Calculated properties

formula  space group  system  theory  remark  result  measured
α-tungstic oxide  P4/ncc, #130  -  HSE06  doubtful: the cell's symmetry or starting geometry may have kept it from a lower structure  calculated band gap 1.7 eV  WO3 (P21/c): band gap 2.7 eV (indirect)
VNi6Ge6  P6/mmm, #191  with the lattice vectors of HfNi6Ge6  r2SCAN  -  bulk modulus K 143 GPa  -
LiBi4Sb3O14  C2/c, #15  -  r2SCAN+D3(BJ)  without LO-TO splitting  top zone-centre optical mode 771 cm⁻¹  -
Al2InGa5As7Sb  Pm  -1% uniaxial strain along [001]  PBEsol  -  volume 24 Å^3/atom  -
CoNi5Ir  I4mm, #107  -  WC  -  magnetization M 0.7 μ_B/atom  -
KBa2O6I  R-3, #148  -0.8% strain applied along the [11-20] axis  HSE06  doubtful: the cells may differ in a second way, such as a distortion that only some of them made, so their differences needn't come from the stated change  calculated direct gap E_g,dir 5.173 eV; total energy per atom referenced to zero strain -0.109 meV atom⁻¹; stress along the uniaxial loading direction (positive for tension) 0.220 GPa  -
CoPd5Si3  I-4m2, #119  -  r2SCAN+rVV10  -  electronic density of states near the Fermi level (within about 0.2 eV) 0.327 states/eV per atom  -
LiAgCrO4  I-4  +3.6% uniaxial strain along [001]  evGW@r2SCAN  -  optical absorption threshold at 10 per micron 5.716 eV; optical reflectance for 589 nm light 9.541 %; index of refraction at 589 nm 1.894; extinction coefficient at 589 nm 0.000; index of refraction at 193 nm 1.933; extinction coefficient at 193 nm 1.576  -
AuAlS2  P42/m, #84  -  HSE06  -  ΔE_f -0.8 eV/atom  -
LiHf2Cl6  P-31m, #162  at 1 GPa  OFR2  -  electronic density of states near the Fermi level (within about 0.2 eV) 0.769 states/eV per atom  -
CrRu3  Imm2, #44  -  WC  -  calculated band gap 0.0 eV  -
RhGa2  P4/mmm, #123  with the lattice vectors of CoGa2  optB88-vdW  -  calculated band gap 0.0 eV  -
RhCu2Al4  Cmmm, #65  under biaxial strain of +1% in the (001) plane  optB86b-vdW  -  calculated band gap 0.0 eV  -
MoCo5  Cmmm, #65  under biaxial strain of +3% in the (100) plane  BEEF-vdW  -  calculated band gap 0.0 eV  -
MnNi2Al3  P4/mmm, #123  -  r2SCAN  not the ground state; doubtful  bulk modulus K 129 GPa  -
La3Mg4Lu  P4/mmm, #123  under biaxial strain of +1.5% in the (001) plane  rev-vdW-DF2  -  electronic density of states near the Fermi level (within about 0.2 eV) 1.075 states/eV per atom  -
CoPt3  Pm-3m, #221  parallel spins  LDA (VWN)  -  electronic density of states near the Fermi level (within about 0.4 eV) 1.365 states/eV per atom; near-E_F spin polarization -40.92 %; max. atomic spin moment m_s 1.866 Bohr magnetons  CoPt3 (Cu3Au type, Pm-3m): ordered moment 1.64 μB (for Co, atomically ordered)
VAu5As  P4/mmm  on the lattice of VPd5As  LDA  -  magnetization M 0.3 μ_B/atom  -
La2SiBr2  P-3m1, #164  -  r2SCAN+D3(BJ)  doubtful  harmonic average of the effective mass of holes over crystal directions 0.998 m₀  -
Rb2CaMgSb2  I4mm  -  r2SCAN  -  energy per atom referenced to the P-4m2 atomic arrangement 6.092 meV atom⁻¹  -
Zr6RuRh  I4/mmm, #139  under biaxial strain of -3.6% in the (001) plane  LDA  -  electronic density of states near the Fermi level (within about 0.2 eV) 1.050 states/eV per atom  -
LuInSe2  R-3m, #166  -  SevenNet-0 (machine-learned potential)  -  bulk modulus K 43 GPa  -
Cs2BiF6  Fm-3m, #225  -  PBEsol  doubtful: the average over energy may be far from the value at the Fermi level itself, and can even change the other way  electronic density of states near the Fermi level (within about 0.2 eV) 0.538 states/eV per atom  -
Ti3Ru  P4/mmm, #123  -  WC  doubtful: it includes the strain energy of another functional's geometry  total-energy difference E − E_Immm 45.32 meV atom⁻¹  -
Zr3Sn  Cmcm  on the lattice of Ti3Sn  r2SCAN  -  mean nearest-neighbour (NN) spacing 2.811 Å; Zr-site bond length averaged over the 12 nearest neighbours 2.940 Å  -
NiTaF6  P4/mmm  P4/mmm order with 33% unlike pairs  PBEsol  -  near-E_F spin polarization -28.36 %; max. atomic spin moment m_s 1.645 Bohr magnetons; energy per atom referenced to the Fm-3m atomic arrangement 298.8 meV atom⁻¹  -
MgMnSe2  P-4m2, #115  +2% (001) biaxial strain, out-of-plane dimension fixed  PBEsol  -  magnetization M 1.2 μ_B/atom  -
La2N  P63mc, #186  -  r2SCAN  -  ΔE_f -1.0 eV/atom  -
CdAl4As2P2S  Pm, #6  under biaxial strain of -0.75% in the (001) plane  PBEsol  -  volume 22 Å^3/atom  -
PtPd2Zn6  C2/m, #12  -2.25% (001) biaxial strain, out-of-plane dimension fixed  HISS  -  calculated band gap 0.0 eV  -
Ba2CdO3  I4/mmm, #139  -  r2SCAN  -  bulk modulus K 65 GPa  -
HfZrIr2Co2In2  P-4m2, #115  -  PBEsol  -  ΔE_f -0.5 eV/atom  -